- Na3Cr3USe8 in R-3m: r2SCAN distance between the nearest chromium and selenium atoms 2.59 Å, distance between the nearest uranium and selenium atoms 2.80 Å, distance between the nearest sodium and selenium atoms 3.00 Å